First-principles data

B3SbAs2 (space group Imm2), (010) surface, 15.7 Å film by GGA-PBEsol → γ<sub>surf</sub> 1.70 J/m²